| formula | space group | theory | magnetization M [μ_B/atom] |
|---|---|---|---|
| LaPd | Cmcm, #63 | r2SCAN meta-GGA | 0.00 |